1. TaSiGe (space group Fmm2): SCAN+rVV10 (remark: doubtful: it includes the strain energy of another functional's geometry) energy of mixing ΔE_mix (reference states: TaGe2 and TaSi2, both in space group I4/mmm) 13.42 meV atom⁻¹